SrZnO2 (space group Pnma, No. 62) was studied in r2SCAN, where its band gap's slope at 300 K (by thermal expansion) equals -0.20 meV/K, its band gap's zero point shift (by thermal expansion) equals -39 meV and its band gap's shift at 300 K (by thermal expansion) equals -76 meV.